PBEsol ΔSCF on r²SCAN+rVV10 geometries run on (101)-oriented α-cristobalite SiO2 with a single-silanol surface concentration of 4.9 × 10¹⁴ cm⁻², C atom (in C4H11O3Si; bonded to 2 H, O and C; one of 2 alike) of the adsorbed product of the step O-Si(OEt)3* + H2O → O-Si(OH)(OEt)2* + EtOH (earlier: Si(OEt)4 binds at O-H and loses OEt as EtOH), at a coverage of 0.61/nm² (remark: not checked against measurements; the product may have lower forms) finished: core-level C 1s binding-energy shift (relative to C bonded to 2 H, O and C in gaseous Si(OEt)4) = 0.12 eV
HSE06 on r²SCAN geometries run on amorphous InGaZnO4, In atom (bonded to 6 O at 2.06 to 2.36 Å), defect-free, quenched sample 8 (remark: such values missed their lab check, which had only other elements; a learned potential made the glass) finished: ¹¹⁵In quadrupolar coupling constant C_Q = -313 MHz
HSE06+D3(BJ) run on V_S near the a-Al2O3/1L-MoS2 interface, interface 2, 1.5 Å into the single-layer MoS2, bonded to 3 Mo (remark: one site in one model; a broken-symmetry spin state; this method missed its lab check) finished: Fermi-contact term A_iso for Mo-95, atom of highest spin density, q = -1 = 41.7 MHz
ωB97X-D3(BJ) run on gaseous NbMe⁺, quartet, cation of: methylniobium finished: E_ZPE = 0.877 eV, ω_min (harmonic) = 232 cm^-1, ω_max (harmonic) = 3188 cm^-1
dielectric-dependent range-separated hybrid r²SCAN run on free-standing monolayer WSe2 (2H) under 2% biaxial compression (remark: such values missed their lab check) finished: absolute valence band edge energy on the vacuum scale = -5.70 eV
transition-state theory on r²SCAN+rVV10 run on a-HfO2 (6.7 OH/nm²), reaction O-H* + HfCp(NMe2)3 → O-Hf(C5H5)(NMe2)2* + HNMe2 (HfCp(NMe2)3 = (cyclopentadienyl)tris(dimethylamido)hafnium) at a full inhibitor layer of bis(dimethylamino)dimethylsilane (bound by SiMe2(NMe2)2 + H* → SiC4H12N* + C2H7N; 1.7 per nm²), 1.19 nm² supercell, gas pressure 10 Pa (remark: not checked against measurements; a product has no bond to the surface, and might desorb; a surface atom is drawn up, over an unknown barrier; one patch of a glass that a learned potential made; with estimated vibrations) finished: log10 of the backward rate constant (s⁻¹) at 250 °C = 4.7
rev-vdW-DF2 run on cyclo[C(C(CH3)2)CH(O)CHC(CH2)CHCH] adsorbed on Ru(0001) finished: adsorbate net charge from Bader charge analysis = -1.04 e, ΔΦ (after minus before adsorption) at one adsorbate per 1.59 nm² = -0.75 eV, highest adsorbate normal-mode frequency (harmonic approximation) = 3044 cm^-1
PBEsol run on hydroxylated α-Al2O3(0001), with 15.3 bridging OH per nm², band of the O-H stretch of hydrogen-bonded OH bonded to two Al and Hf (2 modes per cell) at the reacting site after the step O-H* + Hf(MeCp)2Me(OMe) → O-Hf(MeCp)2(OMe)* + CH4, 1.4 nm² cell (remark: not checked against measurements; the product may have lower forms; rough, from few k-points) finished: infrared intensity per cell, sum of the two in-plane polarizations = 2400 km/mol